Computed values

calcium rhodium zinc silicide Ca2Rh5ZnSi2 [P4/mbm, #127] by r2SCAN meta-GGA => reflectance (λ = 450 nm) 42 %, reflectance (λ = 550 nm) 56 %, reflectance (λ = 633 nm) 56 %, reflectance (λ = 650 nm) 55 %
yttrium nickel phosphide Y2NiP [Amm2, #38] by r2SCAN meta-GGA => average Bader volume of Y 16.2 Å3, average Bader volume of Ni 23.2 Å3, average Bader volume of P 25.6 Å3
FeAsP [P2/m, #10] by r2SCAN meta-GGA => mh at 22° to [100] 0.84 m₀, b-axis hole effective mass 1.7 m₀, hole mass mh at 19 degrees from [101] 1.7 m₀
potassium silver titanium selenide KAgTiSe3 [P21/m, #11] by r²SCAN+rVV10 => average Bader charge of K 0.81 e, average Bader charge of Ag 0.17 e, average Bader charge of Ti 1.73 e, average Bader charge of Se -0.91 e
PdZn2 intermetallic [C2/c, #15] by r2SCAN meta-GGA => enthalpy of formation -0.4 eV/atom
columbite-type NiV2O6 [Pbcn] by r²SCAN+U => effective mass of electrons 3.70 m₀
lithium iron bromide Li2FeBr4 [Cmmm, #65] by r²SCAN+U => antiferromagnetic transition temperature 11 K, molecular-field ordering temperature 17 K, paramagnetic Curie–Weiss temperature 2.7 K, magnon bandwidth W 4.0 meV, largest spin-wave velocity 0.75 km s⁻¹, magnon velocity (minimum) 0.47 km s⁻¹
Ca12Ag6Ga intermetallic [Im-3, #204] by r2SCAN meta-GGA => enthalpy of formation -0.2 eV/atom